Computed values

compound, case, functional, remark, Bader topological charge of Kr [e], maximum atomic displacement of the glass [angstrom], strain energy of the glass network [eV]
amorphous Ga2O3, "one Kr atom, at one cell's lowest site, centred 2.58 Å from the nearest atom of the undisturbed glass, closest contact Kr to O 2.89 Å, at rest", r2SCAN+rVV10, a learned potential made the glass, 0.00, 0.32, 0.20